Computed values

Q: What does r²SCAN give for CuAl3 (space group P21/m)?
A: The dimensionless electron–phonon coupling λel-ph is 0.348 and the average distance an electron travels between collisions at room temperature is 16.52 nm.

Task: estimate the GGA-PBEsol result for ScZr3 (space group Pmm2) (on the lattice of YZr3).
Answer: dimensionless electron–phonon coupling λel-ph 0.395 and average distance an electron travels between collisions at room temperature 4.370 nm